Calculated properties

crystal, space group, system, theory, remark, result
NiAu4Ag, P4/mmm, -, BEEF-vdW, -, lowest optical phonon at the zone centre (negative if imaginary) 47.48 cm⁻¹
iron diboride, P6/mmm, -, LDA, -, lowest optical phonon at the zone centre (negative if imaginary) 317.0 cm⁻¹
Cd4SSe2Te, R3m, -2% biaxial strain in the (10-10) plane, BEEF-vdW, -, "energy relative to the unstrained cell 5.206 meV/atom; mean in-plane stress, positive in tension -1.214 GPa"
Zr3AuAl3Si2, P-62m, -, r²SCAN, doubtful, phonon-limited resistivity at 300 K 160.5 μΩ cm